{"compound": "TiGeSi2O8", "space_group": "P3m1", "system": "at 15 GPa", "method": "r2SCAN", "lattice parameter a [Å]": 5.208, "lattice parameter c [Å]": 9.029, "mass density [g/cm³]": 2.386, "average nearest-neighbor distance ⟨dNN⟩ [Å]": 1.612, "distance from silicon to the closest atom in its first coordination shell [Å]": 1.566, "maximum first-shell Si–neighbour separation r_max [Å]": 1.579}
{"compound": "CNNbTa", "space_group": "Pm, No. 6", "system": "-1% equibiaxial strain in (001)", "method": "r2SCAN", "computed band gap [eV]": 0.0}